Bi1 In4 O8 Sb3 (R-3m) was studied in HSE06 (remark: doubtful: it includes the strain energy of another functional's geometry), where its mixing energy relative to InBiO2 and InSbO2 in the R-3m structure equals -2.854 meV per atom. The (11-20) surface of ScInAl (P-6m2) (9.3 Å film) was studied in N12-SX, where its calculated electronic band gap equals 0.00 eV. Ta1 W7 (R-3m) was studied in PBEsol, where its density of states within about 0.4 eV of the Fermi energy equals 0.381 states/eV per atom. Within LDA, a neutral vacancy on the antimony sublattice (site 1 of 3) in ordered GaAs0.125Sb0.875 (P2) (32-atom cell, from the pure elements) (remark: doubtful: it includes the strain energy of another functional's geometry) is found to have a formation enthalpy of 2.97 eV. Within r2SCAN, a neutral zinc-on-platinum antisite in Hf1 Ni1 Pt1 Zn1 (F-43m) (32-atom cell) is found to have a density of states within about 0.4 eV of the Fermi energy of 0.533 states/eV per atom. Within r2SCAN, the (101) surface of Ca5 Mg4 Y1 (P4/mmm) (7.6 Å film) is found to have a mean NN distance of 3.440 Å, a film thickness measured between the outermost atomic centers of 7.534 Å and a shortest interatomic distance of 3.305 Å. A neutral vacancy on the germanium sublattice in Ge2 La1 Mg1 Pt1 (I-4m2) (25-atom cell) was studied in HSEsol, where its density of states within about 0.4 eV of the Fermi energy equals 0.314 states/eV per atom. Within PET-OMat-S (machine-learned potential), Fe1 Hf1 Mg1 Sc1 (P4mm) is found to have an arithmetic mean of the Voigt and Reuss shear moduli of 24.96 GPa, a Hill Young's modulus EH of 65.93 GPa, an elastic stiffness constant C11 of 146.6 GPa, an elastic stiffness constant C12 of 25.93 GPa, an elastic stiffness constant C13 of 59.74 GPa and an elastic stiffness constant C33 of 53.49 GPa.